DFT results

Formula	Symmetry	Case	Functional	Remark	Volume [Å³ per atom]
Ba6Bi3N2	I4/mmm	under uniaxial strain of -2% in the [110] direction	HISS	doubtful: it relaxed to a cell whose proportions differ from the given one's by over 8%	37.0